Simulation summary

When tetragonal TiCrMn in I4mm is calculated with DFT-LDA, the density of states within about 0.4 eV of the Fermi level is 0.687 states/eV per atom.

When Ti4InPb in Amm2 (1 + 1 superlattice) is calculated with DFT-LDA, the density of states within about 0.4 eV of the Fermi level is 1.151 states/eV per atom.

We ran DFT (PBEsol) on cubic LiCu4In in F-43m and found that its density of states within about 0.4 eV of the Fermi level is 0.429 states/eV per atom.

When orthorhombic Y4Ru2Zn2BC in Pmma (superlattice with a 2 + 2 repeat) is calculated with DFT (PBEsol), the density of states within about 0.4 eV of the Fermi level is 0.474 states/eV per atom.